Q: What does DFT-r2SCAN give for NbGe3 (I4/mmm)?
A: The density ρ is 7.34 g/cm³, the formation energy with respect to competing phases is 283 meV atom⁻¹, the E_coh per atom is 4.48 eV per atom and the Fermi-level density of states is 0.38 per eV per atom.

Q: What does r2SCAN+U give for LiAlMo4O8 (F-43m)?
A: The density ρ is 5.62 g/cm³ and the formation energy with respect to competing phases is 45 meV atom⁻¹.